DFT results

bond-breaking attack by aqueous F⁻, with NH4⁺ present, on the Si–C bond of the low-k SiOCH model cluster Si(OSiH3)3–CH3 (1 M pre-complexed etchant, +3 explicit H2O, associative route, alternative to the lowest route found) was studied in PBE0-D3(BJ)/SMD//B3LYP-D4 (remark: this method missed its lab check), where its Gibbs energy of activation at 25 °C taken as the largest increase from the reactants or any preceding minimum equals 186.3 kJ mol⁻¹.
A Zn atom (bonded to 4 O; 2.53 Å from the defect) at interstitial H (charge -1; as a hydroxyl; nearest metals Zn at 2.5 Å, Zn at 2.6 Å, Zn at 2.7 Å, In at 2.8 Å and Zn at 3.0 Å) in amorphous oxide of In and Zn in the atomic ratio 1:1 was studied in HSE06 on r²SCAN geometries (remark: such values missed their lab check; a learned potential made the glass; it may ionize in a larger cell; metals trap two of the electrons, and in HSE06 such forms are almost never as stable as charge +1; includes a lasting rearrangement of the glass), where its ⁶⁷Zn NQCC (C_Q) equals 17.2 MHz.
Within r²SCAN on HSE06 geometries, a tantalum interstitial in Si (charge +2, spin 3/2, about Td symmetry, nucleus: Si with 4 Si at 2.34 to 2.44 Å and 1 Ta at 2.49 Å, 2.49 Å from the atom with the most spin, mean of 4 alike) (remark: sensitive to the k-mesh; the isotropic part lacks core polarization) is found to have an isotropic hyperfine interaction with the ²⁹Si nucleus of 8.04 MHz and a silicon-29 dipolar hyperfine coupling constant (A∥ − A_iso)/2 of -0.14 MHz.
Within r²SCAN ΔSCF on HSE06 geometries, an O atom (bonded to 2 Si at 1.60 Å with an angle of 158°; 3.0 Å into the amorphous SiO2 from the SiO2/Hf0.5Zr0.5O2 interface nearest the channel's upper face) in a stack of Hf0.5Zr0.5O2/SiO2/(001) Si heterostructure (remark: atoms' shifts narrowly missed their lab check; one small model of the interface) is found to have an O 1s core-level shift relative to the mean binding energy inside the amorphous SiO2 on the channel's top face of -0.07 eV.
Within HSE06-D3//r²SCAN+rVV10, AlMe2Cl adsorbed on hydroxylated monoclinic ZrO2(001), with 7.5 bridging OH per nm² (non-dissociative adsorption, θ = 0.93 nm⁻²) (remark: not checked against measurements; counts from the monomer, though the vapour can be largely dimers) is found to have an adsorption energy (negative if bound) of -2.36 eV.
Within DFT (r2SCAN), the 24 Ga atoms in InGaZnO4 in the amorphous state (defect-free quenched configuration #8) (remark: such values missed their lab check; a learned potential made the glass) is found to have an avg. ⁷¹Ga QCC magnitude (C_Q, all sites) of 17.0 MHz, an average absolute ⁷¹Ga NQCC (C_Q) across the 19 sites bonded to 4 O atoms of 16.2 MHz and an average absolute ⁷¹Ga NQCC (C_Q) across the 5 sites bonded to 5 O atoms of 20.1 MHz.
Within DFT (LDA), hafnium-doped wurtzite AlN (6.25% of the cation sites) with 2.08% compensating cation vacancies ((0001) growth plane, -2% biaxial strain, disorder represented by a single quasi-random Al44Hf3N48 supercell) (remark: the same calculation in r2SCAN+rVV10 missed its lab check) is found to have an ε_∞ perpendicular to c of 4.67 and an ion-clamped dielectric constant parallel to c of 4.93.
N2 adsorbed on Co/Si-terminated CoSi2(110) was studied in optB88-vdW//rev-vdW-DF2 (remark: the same calculation in rev-vdW-DF2 missed its lab check), where its adsorption energy E_ads (negative = bound) equals -0.68 eV and its ΔE_form (ref. NH3(g) and H2(g)) equals 0.86 eV.
antipolar orthorhombic (Pbca) Hf0.5Zr0.5O2 with Sr on 9.38% of the cation sites and compensating vacancies on 4.69% of the O sites (stress-free, one quasi-random Zr15Hf14Sr3O61 cell) was studied in DFT (r2SCAN) (remark: not checked against measurements), where its relative energy with respect to the ferroelectric Pca2_1 phase equals -26.9 meV per formula unit.
Within PBEsol + a wind-force scattering model, the jump of one solute Ir atom into a neighboring Ag vacancy in Ag [Fm-3m] (2.9 Å jump with fractional vector 0, 0.5, 0.5) (remark: the same calculation in r2SCAN missed its lab check) is found to have a wind effective charge–resistivity product K for current along the hop direction (negative if the atom is pushed with the electrons) of -513 μΩ cm.
rock salt Al0.83Sc0.17N with Lu on 4.17% of the cation sites (stress-free, one quasi-random Al38Sc8Lu2N48 cell) was studied in DFT (LDA) (remark: the same calculation in r2SCAN+rVV10 missed its lab check), where its energy above the wurtzite phase equals 118.7 meV per formula unit.
Within B2GP-PLYP-D3(BJ)//ωB97X-D3(BJ), gas-phase negative ion formation via e⁻ + P(O)H → PO + H⁻ (remark: not checked against measurements) is found to have an E_th (thermochemical, 0 K) of 2.17 eV.
loss of one Cl atom from adsorbed AlCl3I to the surface, forming AlCl2I* and Cl*, on Al-terminated Al3Ta(110) was studied in harmonic transition-state theory on rev-vdW-DF2 (remark: this method missed its lab check on barriers), where its log10 k_fwd (s⁻¹) at 200 °C equals 5.4, its log10 k_fwd (s⁻¹) at 300 °C equals 6.7, its log10 k_fwd (s⁻¹) at 400 °C equals 7.6 and its log10(k_rev/s⁻¹) at 300 °C, per site at unit coverages equals -0.6.
a Si dangling bond (backed by three O) near the interface of SiO2 on Si0.75Ge0.25(001) strained to Si (3.6 Å into the amorphous SiO2 from interface 2, total charge 0, reaction: Si-H + HCl → Si-Cl + H2) was studied in DFT (r2SCAN) (remark: one path at one site in one model; only H's modes are counted; not checked against measurements), where its zero-point energy of the transition state minus that of the reactant state, with hydrogen equals -0.076 eV, its ZPE(TS) − ZPE(initial state), D isotope equals -0.054 eV, its ZPE correction to the reverse activation energy (H) equals -0.012 eV, its ZPE correction to the reverse activation energy (D) equals -0.009 eV, its zero-point energy correction to the reaction energy, with hydrogen equals -0.064 eV and its zero-point energy correction to the reaction energy, with deuterium equals -0.045 eV.
Within binary-encounter-Bethe (BEB) theory on Hartree-Fock orbitals with an ωB97M-V threshold, gaseous POI (name: iodooxophosphorus) (remark: not checked against measurements) is found to have an electron-impact TICS at 70 eV of 9.13 Å², an electron-impact TICS at 100 eV of 8.64 Å², an electron-impact TICS at 200 eV of 6.61 Å², an electron-impact TICS at 500 eV of 3.78 Å² and an electron-impact TICS at 1000 eV of 2.27 Å².
Within r²SCAN+rVV10, a 5-atom aluminum nucleus on the surface of monolayer WSe2 (most stable cluster geometry obtained, surface reaction not included) (remark: this method missed its lab check; the program warned about an electronic state) is found to have a binding energy per atom relative to isolated adatoms (positive = bound) of 1.10 eV, an E_(N−1) + E_1 − E_N (adsorbed clusters and isolated adatom) of 1.46 eV, an energy per atom relative to the bulk metal of 1.63 eV, a binding energy per atom relative to free atoms (positive = bound) of 2.11 eV and a splitting energy into 3-atom + 2-atom adsorbed clusters of 2.53 eV.